Computed values

GeSSe (space group C2, monoclinic), C2 order by PBE (remark: doubtful: it includes the strain energy of another functional's geometry) => energy per atom referenced to the I212121 atomic arrangement 1.166 meV per atom